Crystal & Symmetry & Case & Functional & Remark & Result \\
\hline
amorphous TiO2 network & - & reaction Ti-O + H2 → Ti-H + H-O of one molecule with one Ti-O bond, attack at the Ti of one TiO5 unit, 1.82 Å bond picked for low final-state energy, leaving O shared by 2 Ti with a bridging angle of 146° & r2SCAN on r2SCAN+rVV10 geometries & not checked against measurements; a learned potential made the glass; other bonds change too; the search is unsure in glasses with a metal & relative energy ΔE of the reactant complex (free gas + empty glass = 0) 0.81 eV \\
gas-phase reaction Cu(hfac)2 + H2 → CuH(hfac) + Hhfac & - & hfac: hexafluoroacetylacetonato & PBE0-D3(BJ) & not checked against measurements; the saddle lies below the separated products; oxidative addition wasn't searched & single-step enthalpy of the transition state relative to separated reactants at 298 K 114.1 kJ/mol; activation entropy at 298 K and 1 bar for a single step, relative to separated reactants -94 J/(mol K) \\
α-quartz SiO2 & P3221 & phosphorus substitutional on oxygen (PO), net magnetization 1 μB (q = +4), 0 μB (q = +3), metastable geometry for q = +4 & HISS & it has rearranged away from the named sites; one charge is never the lowest (negative U); an unsure charge correction; this method missed its lab check & (4+/3+) transition level above the valence band 1.32 eV; (4+/3+) transition level below the conduction band 7.65 eV \\
InGaZnO4 & P2/m & interstitial H next to interstitial O, Ga and Zn ordered in rows, charge +1, C1 symmetry, local vibrational mode: the 4th highest of 4, a bend or wag of H across its bond to O & r2SCAN meta-GGA & - & fractional contribution of the defect's hydrogen atom to the kinetic energy of the mode 0.83; mode kinetic energy fraction on O at 0.99 Å from the defect's H 0.06; fraction of the mode's kinetic energy on one O atom 1.45 Å from the defect O atom 0.05; fractional contribution of the defect's oxygen atom to the kinetic energy of the mode 0.04 \\
hexagonal YNiAl & P-62m & crystal structure from r2SCAN & DFT (PBEsol) & - & ⟨vF⟩ 3.71 ×10⁵ m/s \\
periclase (MgO) & - & niobium substitutional on magnesium (NbMg) & r2SCAN meta-GGA & - & d_min(Nb–O), q = +1 2.13 angstrom; niobium displacement from the lattice site in the +1 charge state 0.01 angstrom; d_min(Nb–O), q = 0 2.23 angstrom; niobium displacement from the lattice site in the 0 charge state 0.00 angstrom \\
amorphous MgSiO3 network & - & reaction Mg-O + H2O → Mg-OH + H-O of one molecule with one Mg-O bond, one representative scissile bond (1.99 Å), attacked Mg centre bound to 5 O, leaving-group O bound to 1 Si and 2 Mg at 121° and 145° to the scissile bond & PBE0-D3(BJ) on r2SCAN+rVV10 geometries & not checked against measurements; a learned potential made the glass; other bonds change too; the search is unsure in glasses with a metal & relative energy ΔE of the reactant complex (free gas + empty glass = 0) -0.33 eV \\
amorphous HfO2 network & - & reaction Hf-O + CH3OH → Hf-OCH3 + H-O of one molecule with one Hf-O bond, one typical site with d(Hf–O) = 2.17 Å, CN(attacked Hf) = 7 O, CN(leaving O) = 4 Hf, ∠Hf–O–Hf = 101°, 106° and 130° to this bond & r2SCAN+rVV10 & barely checked against measurements; a learned potential made the glass; probably about 0.2 eV too low, to judge by coupled cluster on molecules; the search is unsure in glasses with a metal; the attacked bond doesn't fully break; a higher saddle may lie on the way & relative TS energy ΔETS (w.r.t. the gas-phase reactant and guest-free glass) 3.25 eV \\
As substituting for Si at the Σ13 (510)[001] symmetric tilt grain boundary in diamond-cubic Si & - & substituting for Si 0.2 Å from the boundary plane, charge 0, one solute atom per 1.51 nm² & r2SCAN meta-GGA & not checked against measurements; a carrier is delocalized, so it depends on the cell's size & segregation energy relative to a substitutional site in bulk Si (negative = favorable segregation) -0.14 eV \\
amorphous In-Si oxide (In:Si = 5:1) & - & - & HSE06 hybrid DFT & a learned potential made the glass; not checked against measurements & mean effective mass of electrons 0.264 mₑ \\
amorphous In-Ga-Zn oxide (In:Ga:Zn = 2:2:1) & - & O atom (bonded to 3 In and 1 Ga at 1.88 to 2.43 Å), defect-free, quenched sample 7 & HSE06 on r2SCAN geometries & such values missed their lab check; a learned potential made the glass & C_Q(¹⁷O) -3.30 MHz \\
gaseous TaF5(PH3) & - & name: pentafluoro(phosphine)tantalum & ωB97M-V without VV10//ωB97X-D3(BJ) & not checked against measurements & static isotropic electronic polarizability α_iso 10.2 Å3 \\
β-Si3N4(0001) with 6.0 NH2 and 6.0 NH per nm² & - & band of the symmetric N-H stretch of NH2 bonded to Si (one mode per cell) at the reacting site before the step N-HfCl3* + NH3 → N-HfCl2(NH2)* + HCl (earlier: HfCl4 binds at N-H and loses Cl as HCl), 1.5 nm² cell & DFT (PBEsol) & such values missed their lab check in r2SCAN+rVV10 & harmonic frequency 3453 cm^-1 \\
free pair of neutral indium and bismuth atoms & - & lowest-energy state found, with respect to the isolated atoms & scalar-relativistic ωB97M-V & not checked against measurements & energy relative to the separated atoms at R = 0.9 Å 562.8 eV; energy relative to the separated atoms at R = 1 Å 358.4 eV; energy relative to the separated atoms at R = 1.1 Å 228.7 eV \\
CH3CH adsorbed on (10-11)-oriented ε-TaN terminated by nitrogen atoms & - & - & r2SCAN+rVV10//rev-vdW-DF2 & the same calculation in rev-vdW-DF2 missed its lab check & formation energy with CH4(g) and H2(g) as reference states 0.59 eV \\
bare TiN(100) vs. a-SiO2, σ(OH) = 4.1 nm⁻² & - & initial uptake of bis(cyclopentadienyl)dimethylhafnium with no inhibitor, partial pressure of the precursor: 10 Pa & transition-state theory on r2SCAN+rVV10 (no better than guessing on published processes) & this method missed its lab check on sticking probabilities; first steps on ideal surfaces, not a film's selectivity; one patch of a glass that a learned potential made; the limits are for a further step that takes 1 s or no time; the slab has a lower form; this approach missed its lab check on selectivity & lower bound of log10 of the TiN(100)-to-SiO2 uptake-rate ratio at 150 °C -10.2; lower bound of log10 of the TiN(100)-to-SiO2 uptake-rate ratio at 250 °C -9.4; lower bound of log10 of the TiN(100)-to-SiO2 uptake-rate ratio at 350 °C -9.6; upper limit of log10 of the uptake rate on TiN(100) over that on SiO2 at 150 °C -5.5; upper limit of log10 of the uptake rate on TiN(100) over that on SiO2 at 250 °C -5.5; upper limit of log10 of the uptake rate on TiN(100) over that on SiO2 at 350 °C -5.2 \\
Si28B24N54C8H10 model of amorphous SiBCN with 8 at.% hydrogen & - & reaction Si-C + HF → Si-F + H-C of one molecule with one Si-C bond, mean of representative bonds, n = 3 & r2SCAN on r2SCAN+rVV10 geometries & the same calculation in r2SCAN+rVV10 missed its lab check on reaction energies; the glass is a bond-switching model; this glass's gap and easiest reactions may be those of defects; many such bonds gave no path & energy change on reaction, starting from the free gas and the gas-free glass (negative when favoured) -0.02 eV \\
a-In–Ga–Zn–O with cation ratio In:Ga:Zn = 1:1:2 & - & O atom (of a hydroxyl; neighbours Zn at 1.96 Å (which has 4 O), In at 2.13 Å (5 O); H at 0.979 Å; 0.98 Å from the defect) at interstitial H (charge +1; as a hydroxyl; nearest metals Zn at 2.3 Å, In at 2.5 Å, Zn at 2.6 Å, In at 2.7 Å and Zn at 3.2 Å), spectrum broadened by 1 eV, photon energies calibrated using the experimental ZnO peak & r2SCAN with half a core hole & not checked against measurements; a learned potential made the glass & O K-edge XANES peak cross-section (only peak) 1.38 Mb \\
an isolated pair of neutral Si and Co atoms & - & lowest electronic state found, the interaction energy over the bare nuclei's repulsion & scalar-relativistic r2SCAN & not checked against measurements; r2SCAN's free Co atom has a configuration that isn't the lowest in CCSD(T) & Coulomb screening function at an internuclear distance of 0.8 Å 0.0222; Coulomb screening function at an internuclear distance of 0.9 Å 0.0145; Coulomb screening function at an internuclear distance of 1 Å 0.00953; Coulomb screening function at an internuclear distance of 1.1 Å 0.00631; Coulomb screening function at an internuclear distance of 1.2 Å 0.00412; Coulomb screening function at an internuclear distance of 1.3 Å 0.00260 \\
gaseous WO(OMe)2 & - & name: dimethoxooxotungsten & r2SCAN-D4//ωB97X-D3(BJ) & not checked against measurements & ionization energy without geometry relaxation 7.13 eV; first adiabatic ionization energy 6.99 eV; EA_adiab 0.49 eV; vertical photodetachment energy of the anion 0.99 eV \\
CH3C(CH2)O* dissociation to CH3C(CH)O* + H* at the (110) surface of molybdenum & - & - & optB88-vdW//rev-vdW-DF2 & not checked against measurements & energy of reaction with all species adsorbed separately -0.38 eV \\
Sc_Al at the 180° (10-10) domain wall in wurtzite AlN & - & zigzag inversion domain boundary IDB*, +2% biaxial strain in the basal plane, charge state 0, one defect per 93 Å² of wall area, wall kept planar as it moves & LDA on r2SCAN+rVV10 geometries & not checked against measurements & easier-direction activation barrier for a domain-wall step across the defect 2.244 eV; ΔE‡ of the domain-wall step through the defect, harder direction 2.405 eV; overall activation energy for the domain wall to cross the defect, easier direction 2.510 eV; overall energy barrier for the domain wall to pass the defect, harder direction 2.522 eV; domain-wall propagation barrier in the absence of the defect, at equal wall area 2.367 eV \\
lone O ad-atom on Cu(100) & - & - & r2SCAN+rVV10 & not checked against measurements & adsorption energy relative to the free atom (negative = bound) -5.137 eV \\
Mo on Si sites at the (211) twin boundary in C11b MoSi2 & - & boundary-plane supercell of 0.85 nm² containing one antisite atom & RPBE & not checked against measurements & Rice-Wang change in cleavage energy per antisite atom, negative when the antisite atom embrittles, with the atom kept in the surface site it has on cleavage 0.71 eV \\
BuPO3H2 adsorbed on bare Ru(0001) & - & molecular adsorbate, areal density 0.63 nm⁻² & rev-vdW-DF2 & the same calculation in r2SCAN+rVV10 missed its lab check & adsorption energy E_ads (negative = exothermic) -1.51 eV \\
the gas-phase ion-pair formation e⁻ + AlMe3(NMe3) → AlMe3⁻ + NMe3⁺ + e⁻ & - & - & ωB97M-V//ωB97X-D3(BJ) & not checked against measurements & 0 K thermochemical limit for the reaction 9.09 eV \\
gaseous Ir(PH3) & - & name: (phosphine)iridium & ωB97M-V//ωB97X-D3(BJ) & - & lowest-energy spin multiplicity 2 \\
Si-O scission by HOAc (aqueous, SiO2 modeled as the cluster Si(OH)F2-OSiH3) & - & with 3 extra explicit water molecules and 1 M etchant, via an associative route & LC-ωPBE-D3(BJ)/SMD//B3LYP-D4 & this method missed its lab check; in ωB97M-V/SMD it lies below a neighboring minimum, so is no barrier from that side & relative Gibbs energy of TS1 (Si-O formation, 25 °C, separated reactants taken as zero) 35.3 kJ/mol \\
otherwise H-terminated InN(0001) & - & reaction H2(g) + CH3* → H* + CH4(g) (exchange with a surface group; the molecule's H atom bonds to the surface group's C atom, and the rest of the molecule stays on the surface) at a surface In atom, 3/4 ML H, with an H-terminated In neighbour, 1.30 nm² supercell & transition-state theory on r2SCAN+rVV10 & not checked against measurements & common logarithm of the barrier-crossing frequency per free site, in s⁻¹, from the gas at 1 Torr and 400 °C -2.4; common logarithm of the barrier-crossing frequency per free site, in s⁻¹, from the gas at 1 Torr and 550 °C -1.4; common logarithm of the barrier-crossing frequency per free site, in s⁻¹, from the gas at 1 Torr and 700 °C -0.8 \\
the gas-phase dissociation GeI2⁺ → GeI⁺ + I & - & - & ωB97M-V//ωB97X-D3(BJ) & not checked against measurements & reaction energy for dissociation at 0 K 0.78 eV \\
Ti5Si3 & P63/mcm & interstitial Ni & r2SCAN meta-GGA & not checked against measurements; a lower electronic state may exist & dissolution energy of Ni, referenced to bulk Ni 0.45 eV \\
amorphous Ga2O3 & - & Ga atom (neighbours O at 1.86, 1.89, 1.93, 1.96 and 2.00 Å; nearest metal Ga at 2.86 Å; 3.91 Å from the defect) at interstitial H (charge +1; as a hydroxyl; nearest metals Ga at 2.2 Å, Ga at 2.3 Å, Ga at 2.6 Å, Ga at 2.9 Å and Ga at 2.9 Å) & HSE06 ΔSCF on r2SCAN geometries & not checked against measurements; a learned potential made the glass; includes a lasting rearrangement of the glass; without the cell's charged background, about 0.2 eV higher per unit of positive charge & gallium 2p core-level binding energy minus its mean value in the film without defects -0.17 eV \\